{"formula": "Ru₄RhAl₅", "case": "(110)-oriented film, about 9 Å thick ({310} on the underlying cubic axes)", "xc": "HSE06", "calculated band gap [eV]": 0.00}
{"formula": "YSc₄N₅", "sg": "I4/m, no. 87", "xc": "PBEsol", "formation energy [eV per atom]": -2.01}
{"formula": "yavapaiite-type BaZrP₂O₈", "case": "neutral V_O center (site 1 of 3), 36-atom cell, from the pure elements", "xc": "r²SCAN", "formation energy [eV]": 4.97}
{"formula": "BaCa₂P₂", "sg": "P3̄m1, no. 164", "case": "(101̄1)-oriented surface, 14.5 Å film", "xc": "HISS", "calculated smallest direct gap [eV]": 2.544}
{"formula": "Rb₃PtH₅", "sg": "P4/mbm, no. 127", "case": "neutral Rbᵢ center, 36-atom cell", "xc": "LC-ωPBE", "calculated widest gap near the Fermi level [eV]": 5.825, "calculated gap between filled and empty levels [eV]": 0.000}
{"formula": "ScZrCu₁₀", "sg": "Pmmm, no. 47", "case": "neutral V_Cu center (site 4 of 5), 24-atom cell, from the pure elements", "xc": "PET-OMAD-S (machine-learned potential)", "formation energy [eV]": 1.26}
{"formula": "InAl₄N₅", "sg": "I4̄, no. 82", "case": "(100)-oriented surface, 10.6 Å film", "xc": "LDA", "remark": "doubtful: it includes the strain energy of another functional's geometry", "surface energy [J/m²]": 3.67}
{"formula": "tetragonal SrTiO₃", "case": "Zr_Sr center, 1 in 8", "xc": "r²SCAN", "lattice constant a [Å]": 5.460, "lattice constant c [Å]": 7.880, "mean distance from the doped site to its 12 nearest neighbours [Å]": 2.594, "change in volume per atom [%]": -1.448}
{"formula": "Al₃PAs₂", "sg": "Pm, no. 6", "xc": "HSE06", "calculated widest gap near the Fermi level [eV]": 2.066, "calculated gap between filled and empty levels [eV]": 2.066}
{"formula": "μ-Ta₆Ni₇", "case": "(101̄1)-oriented surface, 8.2 Å film", "xc": "PBEsol", "density of states within about 0.2 eV of the Fermi level [states/eV per atom]": 1.059}
{"formula": "Mg2Tl", "sg": "P-62m", "xc": "r2SCAN+D4", "density of states within about 0.2 eV of the Fermi level [states/eV per atom]": 0.351}
{"formula": "LaNi2Si2", "sg": "P4/nmm", "case": "(100) surface, 4.0 Å film", "xc": "PBEsol", "work function [eV]": 3.76}